Calculated properties

Crystal; System; Method; Remark; O 1s BE (vs. E_vac of the adsorbate-free surface, one-point calibration to experiment) [eV]
OH- and H-passivated Ge(100)-2×1 (one of each per dimer, OH lining one side of the row and H the other); "O atom (in C4H10AlO; bonded to C and Al) of the adsorbed product of the step O-H* + AlMe2(OiPr) → O-AlMe(OiPr)* + CH4, 0.78 nm⁻² coverage"; HSE06 ΔSCF on r²SCAN+rVV10 geometries; "its lab check passed, but had no case like this; the product may have lower forms"; 535.01